Computed values

Fe$_9$PtNi$_2$ (space group P4/mmm, no. 123) was studied in DFT-PBEsol, where its mean density of states in a window of roughly ±0.4 eV centred on E$_F$ equals 1.033 states/eV per atom, its near-E$_F$ spin polarization equals -44.94 % and its largest atomic spin magnetic moment equals 2.719 μB.
Within WC, Cu2CdSiS4 (space group I-42m) is found to have a hole effective mass m$_h$* harmonically averaged over directions of 0.520 mₑ.
Within DFT-PBEsol, Se substituting for S (SeS) in Zr$_2$PdS$_4$ (space group I4$_1$/amd, no. 141) (substitution level 1/16) is found to have a calculated energy of the lowest unoccupied state relative to the highest occupied state of 0.000 eV.
Cu substituting for Ag (CuAg) in LaRhAgGa$_2$ (space group Cmme, no. 67) (substitution level 1/6) was studied in AM05 (remark: doubtful: it includes the strain energy of another functional's geometry), where its ΔE$_{sub}$ equals -0.2 eV.
Ti$_4$CuBi$_2$ (space group I4/mcm, no. 140) was studied in PET-MAD-S 1.6 (machine-learned potential) (remark: without LO-TO splitting), where its highest-frequency Γ mode without LO–TO splitting equals 307 cm^-1.
Within PBEsol+SOC, FeCr$_2$Se$_4$ (space group C2/m, no. 12) is found to have a mean density of states in a window of roughly ±0.2 eV centred on E$_F$ of 0.638 states/eV per atom, a largest atomic spin magnetic moment of 2.784 μB and a largest single-atom μ$_{orb}$ (magnitude) of 0.016 μB. When it is measured, the ordered moment is 3.4 μB (monoclinic, for Fe, neutron diffraction).
Nb substituting for Ta (NbTa) in Zr$_2$TaMoC$_4$ (space group P1, no. 1) (substitution level 1/4) was studied in PET-OMat-S (machine-learned potential), where its ΔE$_{sub}$ equals 0.3 eV.
Within DFT-PBEsol, Co$_4$RhNiAl$_6$ (space group Imm2, no. 44) (remark: doubtful: the average over energy may be far from the value at the Fermi level itself, and can even change the other way) is found to have a mean density of states in a window of roughly ±0.4 eV centred on E$_F$ of 0.505 states/eV per atom.
Within HISS, Na substituting for Mg in Mg6TiO8 (space group Fm-3m) (1 in 24) is found to have a calculated largest gap near E$_F$ of 5.822 eV, a calculated energy of the lowest unoccupied state relative to the highest occupied state of 0.216 eV, a net μ$_{spin}$ per cell of 1 μB and a largest atomic spin magnetic moment of 0.144 μB.
ordered FrNa$_{1.5}$Li$_{0.5}$P (space group Pm, no. 6) was studied in DFT-r2SCAN, where its V/N equals 31 Å3/atom.
A sheet of Nb$_3$TeCl$_7$ (space group P-3m1, no. 164) (2-layer) was studied in r²SCAN+D3(BJ), where its hole effective mass m$_h$* harmonically averaged over directions equals 2.774 mₑ.
Neutral antisite Cu on the Pd sublattice (CuPd) in MgY$_3$Pd$_2$CuAl$_2$ (space group Amm2, no. 38) (36-atom host supercell, chemical potentials taken from the elemental phases) was studied in DFT-HSE06 (remark: doubtful: it includes the strain energy of another functional's geometry), where its E$_f$ equals 1.6 eV.
Sn substituting for Ga (SnGa) in HfZr$_2$Ga$_2$ (space group P4/mbm, no. 127) (substitution level 1/12) was studied in MACE-MPA-0 (machine-learned potential), where its ΔE$_{sub}$ equals 0.3 eV.
Within PBEsol+DMFT, Ba$_2$LaRuS$_5$O (space group I4mm, no. 107) (remark: not the ground state) is found to have a largest local d moment surviving at long times in the paramagnet of 2.184 μB and a largest unscreened (instantaneous) d-shell local moment of 2.551 μB.
Hf2TiRh3 (space group P4/mmm) was studied in DFT-r2SCAN, where its enthalpy of formation equals -0.8 eV/atom.
Within DFT-PBEsol, the (010) surface plane of BaSr$_2$RhO$_5$ (space group Immm, no. 71) (8.9 Å slab) is found to have a mean density of states in a window of roughly ±0.2 eV centred on E$_F$ of 0.365 states/eV per atom, a near-E$_F$ spin polarization of -35.14 % and a largest atomic spin magnetic moment of 0.616 μB.
Within DFT-PBEsol, the (001) surface plane of Y$_3$Ge$_2$Si$_2$ (space group C2/m, no. 12) (6.7 Å slab) is found to have a WF of 2.9 eV.
The (001) surface plane of MgAu$_6$Zn$_5$ (space group Immm, no. 71) (19.7 Å slab) was studied in r²SCAN+SOC (remark: doubtful: it includes the strain energy of another functional's geometry), where its γ$_{surf}$ equals 1.0 J/m^2.
Within DFT-PBEsol, Ti$_3$MoIr (space group Cmcm, no. 63) (remark: without LO-TO splitting) is found to have a highest-frequency Γ mode without LO–TO splitting of 316 cm^-1.
Within DFT-r2SCAN, the (11-20) surface plane of Ru$_2$PtNi (space group R3m, no. 160) (8.0 Å slab) is found to have a γ$_{surf}$ of 2.6 J/m^2.
Within rVV10, a neutral Se interstitial in Bi2Sb2Se3Te3 (space group C2/m) (30-atom cell, from the pure elements) is found to have an E$_f$ of 1.4 eV.
Within rVV10, ordered PtS$_{0.25}$Se$_{1.25}$Te$_{0.5}$ (space group P1, no. 1) is found to have a mean density of states in a window of roughly ±0.4 eV centred on E$_F$ of 0.340 states/eV per atom.
Within DFT-r2SCAN, neutral antisite Sb on the Co sublattice (SbCo) in Mn$_2$CoSb (space group F-43m, no. 216) (supercell of 32 atoms) (remark: doubtful: the run may have ended in a false, metastable or unconverged electronic or spin state) is found to have a mean density of states in a window of roughly ±0.4 eV centred on E$_F$ of 0.695 states/eV per atom, a near-E$_F$ spin polarization of -35.41 %, a net μ$_{spin}$ per cell of 57.02 μB and a largest atomic spin magnetic moment of 3.635 μB.
Within DFT-r2SCAN, Y substituting for Zr (YZr) (site 2 of 2) in D024 ZrPt$_3$ (substitution level 1/8) is found to have a cell length a of 5.704 Å, a cell length c of 9.305 Å, a mean dopant-site bond length (CN = 12) of 2.880 Å and a relative change in volume per atom of 0.661 %.
Within DFT-HSE06, neutral He in an interstitial position (He$_\text{i}$) in ordered CdS$_{0.5}$Se$_{0.5}$ (space group I-42d, no. 122) (supercell of 40 atoms) is found to have a largest host-atom relaxation distance of 0.078 Å.
Within DFT-r2SCAN, the (11-20) surface of BaLaAl2Ge2 (space group P-3m1) (4.3 Å film) is found to have a ⟨d$_{NN}$⟩ of 2.762 Å, a vertical distance between the film's topmost and bottommost nuclei of 2.548 Å and a shortest nearest-neighbor distance of 2.453 Å.
Within DFT-PBEsol, W$_4$Ir$_4$MnCo$_7$ (space group Cm, no. 8) (distant pair) is found to have a mean density of states in a window of roughly ±0.4 eV centred on E$_F$ of 0.821 states/eV per atom, a near-E$_F$ spin polarization of 0.45 %, a net μ$_{spin}$ per cell of 1.855 μB, a largest atomic spin magnetic moment of 0.333 μB and a defect–defect interaction energy (negative if attractive) of 0.007 eV.
Within DFT-r2SCAN, the (11-20) surface plane of InB$_3$N$_4$ (space group P3m1, no. 156) (4.1 Å slab) is found to have an electron affinity (EA) of 4.5 eV.
Within PET-OMAD-S (machine-learned potential), the (110) surface of NbV2Mo (space group P4/mmm) (6.5 Å film) is found to have a γ$_{surf}$ of 2.5 J/m^2.
Within DFT (LDA), neutral antisite Al on the vanadium sublattice (Al$_\text{V}$) (site 2 of 2) in ordered V$_2$In$_{0.5}$Al$_{0.5}$C (space group P-6m2, no. 187) (supercell of 32 atoms) is found to have a mean density of states in a window of roughly ±0.4 eV centred on E$_F$ of 0.575 states/eV per atom.
The (001) surface of BaAg2HfSe4 (space group I222) (12.7 Å film) was studied in optB88-vdW (remark: doubtful: it includes the strain energy of another functional's geometry), where its γ$_{surf}$ equals 0.4 J/m^2.
Within HSE06+D3(BJ), a sheet of Bi$_2$In$_2$Sb$_2$Te$_9$ (space group C2/m, no. 12) (2-layer) is found to have a calculated E$_g$^dir of 0.774 eV.